Computed values

| compound | space group | case | theory | result |
|---|---|---|---|---|
| MoTaZr(010) | Cmmm | 13.9 Å film | RPBE | density of states N(E) averaged over approximately EF ± 0.2 eV 1.310 states/eV per atom |
| Cu5Mn(001) | P2/m | 19.0 Å film | LDA (VWN) | net magnetic moment μ 0.61 μB/atom |